DFT-HSE06 predicts that ordered Ta$_{0.375}$Nb$_{0.625}$N (P-6m2) (remark: doubtful: it includes the strain energy of another functional's geometry) has a ΔE$_f$ of -1.2 eV atom⁻¹.
DFT (LDA) predicts that InPt$_2$Np$_2$ (P4/mbm) (remark: doubtful: it includes the strain energy of another functional's geometry) has a ΔE$_f$ of -0.1 eV atom⁻¹.
DFT-PBEsol predicts that Al$_5$Ni$_3$PtIr (P4mm) has a ΔE$_f$ of -0.8 eV atom⁻¹.
DFT-r2SCAN predicts that Bi$_2$SrBa$_3$S (Immm) has a ΔE$_f$ of -1.5 eV atom⁻¹.
DFT-r2SCAN gives a sheet of WReS4 (Pmmn) (1 layer) (remark: doubtful: it includes the strain energy of another functional's geometry) a ΔE$_f$ of -0.6 eV atom⁻¹.
SevenNet-l3i5+D3(BJ) (machine-learned potential) predicts that BiCdBaF (P4/nmm) has a ΔE$_f$ of -1.8 eV atom⁻¹.
TM gives keatite (silicon(IV) oxide) (remark: doubtful: it includes the strain energy of another functional's geometry) a ΔE$_f$ of -2.8 eV atom⁻¹. As measured, SiO2 (alpha quartz, P3121) has a formation enthalpy of -910.94 kJ/mol.
DFT-HSE06 gives IrRuLaP$_2$ (P4/nmm) (remark: doubtful: it includes the strain energy of another functional's geometry) a ΔE$_f$ of -1.2 eV atom⁻¹.
DFT-HSE06 gives ordered Al$_{0.5}$Ga$_{0.5}$Ge$_2$Sb (I-4) a ΔE$_f$ of 0.0 eV atom⁻¹.
DFT-HSE06 gives ordered BaPbHf$_{0.5}$Zr$_{1.5}$O$_6$ (P-4m2) a ΔE$_f$ of -3.0 eV atom⁻¹.
DFT-PBEsol predicts that Cu$_4$Au (Immm) has a ΔE$_f$ of 0.0 eV atom⁻¹.
DFT (LDA) predicts that BiSnNi (R-3m) (remark: doubtful: it includes the strain energy of another functional's geometry) has a ΔE$_f$ of 0.0 eV atom⁻¹.
DFT-r2SCAN gives Pb$_2$CdSn$_2$SeTe$_4$ (Amm2) a ΔE$_f$ of -0.4 eV atom⁻¹.
DFT-HSE06 gives Zn$_{13}$Ni (C2/m) (remark: doubtful: it includes the strain energy of another functional's geometry) a ΔE$_f$ of -0.1 eV atom⁻¹.
PET-OMat-S (machine-learned potential) predicts that Ta3TiMo5 (Cm) has a ΔE$_f$ of -0.1 eV atom⁻¹.
DFT-r2SCAN predicts that Ni7PtAl4 (Pm) has a ΔE$_f$ of -0.6 eV atom⁻¹.
DFT-HSE06 predicts that Ti2PdN (P63/mmc) (remark: doubtful: it includes the strain energy of another functional's geometry) has a ΔE$_f$ of -1.3 eV atom⁻¹.
DFT-PBEsol predicts that Au$_2$Ba$_8$P (C2/m) has a ΔE$_f$ of -0.4 eV atom⁻¹.
vdW-DF-C09 gives Hf2Nb2Zn (I4/mmm) (remark: doubtful: it includes the strain energy of another functional's geometry) a ΔE$_f$ of -0.1 eV atom⁻¹.
DFT-PBEsol predicts that IrNaK$_2$H$_6$ (Fm-3m) has a ΔE$_f$ of -0.4 eV atom⁻¹.
DFT-HSE06 predicts that half-Heusler BiNiZr (remark: doubtful: it includes the strain energy of another functional's geometry) has a ΔE$_f$ of -0.5 eV atom⁻¹.
TM predicts that NiCo$_3$Se$_8$ (C2/m) (remark: doubtful: it includes the strain energy of another functional's geometry) has a ΔE$_f$ of -0.3 eV atom⁻¹.
DFT-PBEsol predicts that Al$_8$Ru$_3$FeTi$_4$ (P-43m) has a ΔE$_f$ of -0.5 eV atom⁻¹.
DFT-PBEsol predicts that Cu$_2$Pd$_3$Mg (P-3m1) has a ΔE$_f$ of -0.4 eV atom⁻¹.
MACE-MPA-0 (machine-learned potential) predicts that Sr2NbN3 (C2/c) has a ΔE$_f$ of -1.1 eV atom⁻¹.
DFT-r2SCAN predicts that WZr$_2$Ge$_2$ (P4/mbm) has a ΔE$_f$ of -0.6 eV atom⁻¹.
DFT-r2SCAN gives Fe$_5$Si$_3$ (Cmmm) a ΔE$_f$ of -0.2 eV atom⁻¹. Experimentally, Fe5Si3 (P63/mcm) has a formation enthalpy of -245 kJ/mol, or -0.317 eV/atom (298 K).
DFT-r2SCAN gives AgCuPt$_2$Mn$_4$ (C222) (remark: not the ground state) a ΔE$_f$ of -0.3 eV atom⁻¹.
DFT-PBEsol gives AlGaS3 (Cc) a ΔE$_f$ of -0.9 eV atom⁻¹.
DFT-r2SCAN gives Fe4Pt3Pd2 (C2/m) a ΔE$_f$ of -0.3 eV atom⁻¹.
PET-MAD-S 1.6 (machine-learned potential) gives ordered In$_{0.375}$Ga$_{0.125}$Al$_{0.5}$As (Pm) a ΔE$_f$ of -0.5 eV atom⁻¹.
DFT-PBEsol predicts that RhNi4Al5 (P4/mmm) has a ΔE$_f$ of -0.7 eV atom⁻¹.